When a Ga atom (bonded to 4 O; 3.55 Å from the defect) at interstitial H (charge -1; as H on metal; nearest metals Zn at 1.6 Å, Zn at 1.7 Å, Ga at 3.2 Å, Ga at 3.2 Å and Ga at 3.5 Å) in amorphous ternary oxide containing gallium and zinc in a mole ratio of 1 to 1 is calculated with r²SCAN (remark: not checked against measurements; a learned potential made the glass; usually not the lowest form at this charge; includes a lasting rearrangement of the glass; without the cell's charged background, about 0.2 eV higher per unit of positive charge; with the core hole its sign may differ), the initial-state Ga 1s core-level binding energy shift relative to the Ga average in the defect-free film is 0.06 eV and the initial-state Ga 1s core-level shift (CLS) from the same atom's binding energy in the pristine structure is -0.13 eV.

When gaseous TaHCl3 (name: trichlorohydridotantalum) is calculated with G0W0@ωB97X-D3(BJ)//ωB97X-D3(BJ) (remark: not checked against measurements), the ionization energy of occupied level 1, counted from the highest, degenerate levels grouped is 7.7 eV, the ionization energy of occupied level 2, counted from the highest, degenerate levels grouped is 12.0 eV, the ionization energy of occupied level 3, counted from the highest, degenerate levels grouped is 12.1 eV, the ionization energy of occupied level 4, counted from the highest, degenerate levels grouped is 12.6 eV, the ionization energy of occupied level 5, counted from the highest, degenerate levels grouped is 12.8 eV and the ionization energy of occupied level 6, counted from the highest, degenerate levels grouped is 13.2 eV.

We ran ωB97M-V/SMD//B3LYP-D4 with no outer waters on aqueous [Ge(C2O4)3]²⁻ (octahedral, singlet, ligand bound by 6 carboxyl O; ligand, in any protonation state: oxalate) and found that its lowest Ge–O(carboxyl) Wiberg bond index is 0.50 and its highest Wiberg bond index for coordination of the ligand's carboxyl oxygen to germanium is 0.51.

We ran detailed balance with unit sticking on r2SCAN+rVV10//rev-vdW-DF2 on NiCp(NO) adsorbed on Al-terminated NiAl(100) (remark: the same calculation in rev-vdW-DF2 missed its lab check on binding energies; an adsorbate's ring lies on the surface, and has nearly left its metal) and found that its lg(k_des/s⁻¹) at T = 200 °C is -27.0, its lg(k_des/s⁻¹) at T = 300 °C is -19.1 and its lg(k_des/s⁻¹) at T = 400 °C is -13.6.

We ran LAK ΔSCF on r2SCAN geometries on a Ga atom (neighbours O at 1.84, 1.86 and 1.87 Å; H at 1.60 Å; nearest metal Zn at 3.01 Å; 1.6 Å from the defect) at an O vacancy holding one H (charge +1; as H on metal; the missing O was bonded to 2 Ga and 1 Zn; nearest metals Ga at 1.7 Å, Zn at 2.2 Å, Ga at 2.9 Å, Ga at 3.0 Å and Zn at 3.3 Å) in amorphous InGaZnO_x (In/Ga/Zn molar ratio 1/2/1) (remark: not checked against measurements; a learned potential made the glass; includes a lasting rearrangement of the glass; without the cell's charged background, about 0.2 eV higher per unit of positive charge) and found that its Ga 2p core-level shift (CLS) from the mean Ga binding energy in the pristine film is 0.02 eV.

We ran transition-state theory with Eckart tunneling on PBE0-D3(BJ)//ωB97X-D3(BJ) (ωB97X-V for some structures) on the gas-phase ligand exchange MoF5 + SiH3N(CH3)2 → Mo(N(CH3)2)F4 + SiH3F (remark: not checked against measurements; overstated, as the saddle lies below the reactants) and found that its log₁₀ of the rate coefficient in cm³ molecule⁻¹ s⁻¹ at 100 °C in the high-pressure limit is -9.8, its log₁₀ of the rate coefficient in cm³ molecule⁻¹ s⁻¹ at 200 °C in the high-pressure limit is -11.0, its log₁₀ of the rate coefficient in cm³ molecule⁻¹ s⁻¹ at 300 °C in the high-pressure limit is -11.9 and its log₁₀ of the rate coefficient in cm³ molecule⁻¹ s⁻¹ at 400 °C in the high-pressure limit is -12.5.

We ran r2SCAN+rVV10 on the reaction N-H* + YCp3 → N-Y(C5H5)2* + CpH (first ligand exchange) on β-Si3N4(0001) (NH2: 6.0/nm², NH: 6.0/nm²) (simulation cell of area 1.50 nm²) and found that its saddle-point distance R(H···C) of the bond formed in the reaction is 1.24 Å, its saddle-point distance R(Y···N) of the bond formed in the reaction is 2.41 Å, its TS bond length of the scissile N-H bond is 1.65 Å, its Y-C distance at the transition state (a bond that the reaction breaks, shortest of 5) is 2.79 Å, its Y-C distance at the transition state (a bond that the reaction breaks, longest of 5) is 3.04 Å and its lower limit on νi of the TS imaginary mode is 359 cm^-1.

We ran rev-vdW-DF2 on [Al(N(CH3)2)2Cl] adsorbed on the RuAl(110) slab with both Al and Ru in its terminating layer (remark: this method missed its lab check on binding energies) and found that its free energy of adsorption with harmonic vibrational contributions at 200 °C and 10 Pa is -1.41 eV, its free energy of adsorption with harmonic vibrational contributions at 300 °C and 10 Pa is -1.09 eV and its free energy of adsorption with harmonic vibrational contributions at 400 °C and 10 Pa is -0.78 eV.

We ran RPBE//r2SCAN+rVV10 on a neutral Ga atom on Ge's site in clean Ge(001)-2×1 (1.28 nm² cell) (remark: r2SCAN+rVV10 missed its lab check) and found that its energy of the atom in the second layer relative to the ninth layer is 0.02 eV.

We ran HSE06 + a hydrogenic model with r2SCAN's band mass on Al_{Pb} in B1 PbS (remark: spin-orbit coupling matters here, and is left out; this method missed its lab check) and found that its transition level ε(+1/0) measured from the VBM is 0.80 eV and its donor ionization energy (+1/0) is 0.00 eV.

When the gas-phase formation of GaI3 and HF from GaFI2 and HI by protonolysis is calculated with r2SCAN-D4//ωB97X-D3(BJ), the ΔH_rxn at 298 K is -36.1 kJ/mol.

We ran PBEsol ΔSCF on r2SCAN+rVV10 geometries on a surface O atom (bonded to H and Hf, and to B of the adsorbate; donating an H bond to O; 1.2 Å below the adsorbate-free surface's top heavy atom) beside intact adsorbed BMe3 on amorphous HfO2 surface at a coverage of 6.7 OH per nm² (coverage = 0.84/nm2) (remark: its lab check passed, but had no case like this; one small patch, and a learned potential made the glass) and found that its O 1s BE (vs. E_vac of the adsorbate-free surface, one-point calibration to experiment) is 536.00 eV and its XPS chemical shift of O 1s from the substrate component is 1.49 eV.

When the exchange of a host Ni atom with a neighboring Ni vacancy in Ni3 Si1 (space group Pm-3m) (migration path of 2.45 Å, initial-to-final site vector (0.5, 0, 0.5) in crystal coordinates) is calculated with r2SCAN + a wind-force scattering model (remark: this method missed its lab check; may be far off, as the crystal has few carriers; rough, as the atom's moment jumps along the path; rough, as its electronic state may switch along the path; not relaxed in its magnetic state; the calculated sign isn't robust; its sign is often wrong in transition metals), the K (= Z*w·ρ, j ∥ jump direction, negative along the electron flow) is -27 μΩ cm.

When an O atom (of a hydroxyl; neighbours Zn at 1.99 Å (which has 4 O), In at 2.23 Å (6 O), In at 2.35 Å (5 O); H at 0.980 Å; 0.98 Å from the defect) at interstitial H (charge -1; as a hydroxyl; nearest metals Zn at 2.2 Å, Zn at 2.2 Å, Zn at 2.6 Å, In at 2.7 Å and In at 2.9 Å) in amorphous ternary oxide containing indium and zinc in a mole ratio of 1 to 2 is calculated with r2SCAN ΔSCF (remark: a learned potential made the glass; it may ionize in a larger cell; metals trap two of the electrons, and in HSE06 such forms are almost never as stable as charge +1; without the cell's charged background, about 0.2 eV higher per unit of positive charge), the O 1s core-level shift (CLS) from the mean O binding energy in the pristine film is 1.51 eV.

When one H2 molecule on suspended, defect-free monolayer WS2 in the 1H phase (at the saddle point for passage through the sheet) is calculated with HSE06-D3(BJ) on r2SCAN+rVV10 geometries (remark: the gas bonds to the opening on its way, and may stay there; the molecule splits and forms again on the way), the net spin moment is 2 μ_B and the calculated E_LUMO − E_HOMO at Γ (81 sheet atoms per periodic cell) is 0.50 eV.

We ran r²SCAN on an O atom (bonded to 3 In and 1 Ga; 2.70 Å from the defect) at interstitial H (charge +1; as a hydroxyl; nearest metals In at 2.5 Å, In at 2.5 Å, In at 2.6 Å, In at 2.9 Å and Ga at 3.0 Å) in amorphous ternary oxide containing indium and gallium in a mole ratio of 2 to 1 (remark: not checked against measurements; a learned potential made the glass; without the cell's charged background, about 0.2 eV higher per unit of positive charge; with the core hole its sign may differ) and found that its initial-state O 1s core-level binding energy shift relative to the O average in the defect-free film is 0.10 eV and its initial-state O 1s core-level shift (CLS) from the same atom's binding energy in the pristine structure is 0.03 eV.